Simulation summary

Ti2Co3Al3 (P4mm) was studied in r2SCAN+SOC, where its density of states within about 0.4 eV of the Fermi energy equals 0.577 states/eV per atom.

Ti3Zn2O (P4_132, #213) was studied in r2SCAN, where its density of states within about 0.4 eV of the Fermi energy equals 0.820 states/eV per atom.